{"compound": "MoWO6", "space_group": "P4cc", "system": "biaxially strained by +1% in the (001) plane", "method": "GGA-PBEsol", "energy relative to the unstrained cell [meV/atom]": 0.561, "mean in-plane stress, positive in tension [GPa]": 1.323}